DFT results

At the r2SCAN+rVV10 level, Al$_5$CoRh$_4$ [P4/mmm] shows a volume of 12.8 Å^3/atom.
At the r2SCAN+rVV10 level, neutral H$_\text{i}$ in Ni$_4$Pd$_3$IrSi$_8$ [Cm] (32-atom supercell, elemental reference states) shows a formation enthalpy of 0.88 eV.